Simulation summary

We ran HSE06@PBE on a sheet of Mg4I3Br5 and found that its conduction band minimum below the vacuum level is 1.90 eV.